DFT-PBEsol predicts that interstitial Zn diffusion in CaF2 (calcium fluoride) in Fm-3m, No. 225 (path: the lowest for long-range travel, charge +2) (remark: a rival form or path lies close; not checked against measurements) has a lowest principal value of the saddle's elastic dipole less the ground state's orientation average (positive if it expands the crystal) of 3.1 eV, a middle principal value of the saddle's elastic dipole less the ground state's orientation average (positive if it expands the crystal) of 7.9 eV and a highest principal value of the saddle's elastic dipole less the ground state's orientation average (positive if it expands the crystal) of 8.4 eV.